| Crystal | Case | Functional | Remark | Base-10 logarithm of the oxidized-Ru-to-SiO2 uptake rate ratio at 150 °C | Base-10 logarithm of the oxidized-Ru-to-SiO2 uptake rate ratio at 250 °C | Base-10 logarithm of the oxidized-Ru-to-SiO2 uptake rate ratio at 350 °C |
|---|---|---|---|---|---|---|
| disordered RuO2 layer on Ru(0001), with 3.8 OH per nm² (a model of ruthenium's native oxide) versus amorphous SiO2 with 4.1 OH per nm² | initial uptake of HfCl4 after the inhibitor bis(dimethylamino)dimethylsilane (100 Pa; a layer with a one-molecule gap in each cell wherever it stays), precursor at 10 Pa | transition-state theory on optB88-vdW//r²SCAN+rVV10 (no better than guessing on published processes) | r2SCAN+rVV10 missed its lab check on sticking probabilities; first steps on ideal surfaces, not a film's selectivity; one patch of a glass that a learned potential made; the slab has a lower form; this approach missed its lab check on selectivity; uptake on SiO2 may be too high; uptake on oxidised Ru is rough | 0.1 | 0.5 | 1.0 |